Simulation summary

Crystal  System  Functional  Remark  Zr 3d5/2 binding energy shift relative to the substrate peak [eV]
bare monoclinic ZrO2(-111)  surface Zr atom (bonded to 7 O, and to O of the adsorbate; 1.5 Å below the adsorbate-free surface's top heavy atom) beside intact adsorbed O3, coverage 0.75 per nm²  HSE06 ΔSCF on r2SCAN+rVV10 geometries  its lab check passed, but had no case like this; less sure for a transition metal in a compound  0.04